formula & space group & system & functional & remark & work function [eV] \\
\hline
Fe$_{3}$CoNi(110) & No. 99 & 5.2 Å thick film & PBEsol & - & 4.72 \\
Nb2Rh3Zn & P4/mmm & (110) surface, 8.1 Å film & LDA & - & 4.53 \\
Cu$_{2}$Al(001) & No. 141 & 11.1 Å thick film & r2SCAN & doubtful & 4.51 \\
YNpSb$_{2}$(110) & No. 123 & 6.1 Å thick film & LDA & - & 4.32 \\
BaAg$_{2}$Zn$_{2}$(100) & No. 139 & 4.7 Å thick film & WC & - & 2.89 \\
U$_{2}$PtC$_{2}$(110) & No. 139 & 7.4 Å thick film & PBEsol & - & 3.03 \\
HfTa$_{3}$Si$_{2}$(110) & No. 42 & 6.6 Å thick film & r2SCAN & - & 3.91 \\
VHf$_{2}$NbC$_{4}$(010) & No. 12 & 7.9 Å thick film & PBEsol & - & 3.68 \\
Ti$_{3}$AsSe$_{3}$(10$\bar{1}$0) & No. 176 & 8.5 Å thick film & HSE06 & - & 4.51 \\
Sn4SbP2 & R-3m & (10-11) surface, 3.5 Å film & optB88-vdW & - & 4.21 \\
ZrTaSi & - & slab model of the (001) surface, ca. 7 Å thick, in the ordered crystal's own setting, outermost Zr sites occupied by Hf & HSE06 & - & 3.27 \\
Ag$_{3}$Cu(11$\bar{2}$0) & No. 166 & 7.0 Å thick film & vdW-DF-cx & - & 4.11 \\
Y$_{2}$Au$_{2}$Bi(101) & No. 127 & 10.3 Å thick film & PBEsol & - & 3.38 \\
RuIr$_{3}$(11$\bar{2}$0) & No. 166 & 6.7 Å thick film & PBEsol & - & 4.69 \\
TaNiB(001) & No. 63 & 7.6 Å thick film & WC & - & 4.46 \\
BaMn$_{2}$PAs(100) & No. 107 & 7.6 Å thick film & r2SCAN & doubtful & 3.44 \\
TaW$_{2}$Mo(110) & No. 99 & 4.5 Å thick film & SG4 & - & 4.50 \\
AgAl$_{3}$(100) & No. 129 & 5.7 Å thick film & HISS & - & 4.25 \\
TiBi4 & C2/c & (001) surface, 9.0 Å film & HISS & - & 4.25 \\
TaIrRh(10$\bar{1}$0) & No. 194 & 7.6 Å thick film & r2SCAN & - & 3.88 \\
Rh$_{3}$PtAl$_{4}$(110) & No. 123 & 4.1 Å thick film & HSE06 & - & 4.78 \\
ZrReS$_{4}$ & - & neutral Re-on-Zr antisite defect in a sheet, calculated in a cell of 36 atoms & mBEEF & - & 5.93 \\
LaPtPdIn(11$\bar{2}$0) & No. 187 & 9.2 Å thick film & optB88-vdW & - & 3.84 \\
NbMo2S5Se & Cm & sheet, 1 layer & r2SCAN+D3(BJ) & doubtful & 5.81 \\
CrPtNi$_{3}$(100) & No. 12 & 19.0 Å thick film & PBEsol & - & 4.59 \\
ScFeSi & P4/nmm & (100) surface, 5.8 Å film & r2SCAN & - & 4.13 \\
CaPd$_{2}$GaGe(100) & No. 129 & 8.3 Å thick film & r2SCAN & - & 3.83 \\
Mg$_{8}$PdAu$_{2}$(001) & No. 71 & 12.5 Å thick film & r2SCAN & - & 3.87 \\
YZr5In6 & Immm & (001) surface, 13.4 Å film & HSE06 & - & 3.96 \\
AgCu$_{3}$ & - & slab model of the (110) surface, thickness ≈ 8 Å, indexed as {100} in the underlying cubic cell & rev-vdW-DF2 & doubtful & 4.73 \\
TiV$_{5}$(100) & No. 65 & 8.6 Å thick film & rVV10 & - & 4.91 \\
La2Pd6Al & - & (10-10) film, about 10 Å thick (on the ordered crystal's own axes), with Lu for the outermost La & LDA & - & 4.12 \\